Computed values

Task: estimate the SCAN result for Al1 B1 N2 (space group P$\bar{4}$m2, #115).
Answer: theoretical energy gap 3.59 eV